Simulation summary

When ordered Cd0.8Hg0.2Te (space group R3m, no. 160) is calculated with PET-MAD-S 1.6+D3(BJ) (machine-learned potential) (remark: without LO-TO splitting), the highest phonon wavenumber at q = 0 (without LO–TO splitting) is 162 cm^-1.